First-principles data

Compound & Symmetry & Method & Result \\
\hline
monoclinic C$_{12}$H$_{14}$Cl$_2$I$_4$N$_2$Pb & P2$_1$/c & r2SCAN+rVV10 & principal EFG component V$_{zz}$ at the N site 1.80 ×10²¹ V/m²; N-site field-gradient asymmetry parameter 0.25; N NQCC (absolute value) 0.888 MHz; maximum nitrogen nuclear quadrupole resonance (NQR) frequency 0.721 MHz; principal EFG component V$_{zz}$ at the Pb site -11.1 ×10²¹ V/m²; Pb-site field-gradient asymmetry parameter 0.74 \\
tetragonal LaPd$_9$In$_2$ & P4/mmm & r2SCAN meta-GGA & principal EFG component V$_{zz}$ at the La site -2.76 ×10²¹ V/m²; La-site field-gradient asymmetry parameter 0.00; La NQCC (absolute value) 13.7 MHz; maximum lanthanum nuclear quadrupole resonance (NQR) frequency 2.94 MHz; principal EFG component V$_{zz}$ at the In site -1.10 ×10²¹ V/m²; In-site field-gradient asymmetry parameter 0.00 \\
HfVNi2Cu2Al2 & P-4m2 & r2SCAN meta-GGA & principal EFG component V$_{zz}$ at the Cu site -0.10 ×10²¹ V/m²; Cu-site field-gradient asymmetry parameter 0.15; Cu NQCC (absolute value) 0.553 MHz; maximum copper nuclear quadrupole resonance (NQR) frequency 0.278 MHz \\
monoclinic Rb$_2$TaBr$_4$Cl$_2$ & C2/m & r2SCAN+rVV10 & principal EFG component V$_{zz}$ at the Rb site -1.16 ×10²¹ V/m²; Rb-site field-gradient asymmetry parameter 0.27; Rb NQCC (absolute value) 3.76 MHz; maximum rubidium nuclear quadrupole resonance (NQR) frequency 1.90 MHz; principal EFG component V$_{zz}$ at the Ta site 6.81 ×10²¹ V/m²; Ta-site field-gradient asymmetry parameter 0.13 \\